Computed values

Formula	Case	Theory	Remark	Core-level Ir 4f7/2 binding energy (from the Fermi level, calibrated to one measured line) [eV]	Core-level Ir 4f7/2 binding-energy shift (relative to the substrate's own line) [eV]
Ir(111)-(2×2) with 0.25 ML of O in fcc sites	surface Ir atom (bonded to 9 Ir, and to Cl of the adsorbate; 1.2 Å below the adsorbate-free surface's top heavy atom) beside intact adsorbed AlCl3, at a coverage of 0.98/nm²	PBEsol ΔSCF on r2SCAN+rVV10 geometries	its lab check passed, but had no case like this	60.46	-0.35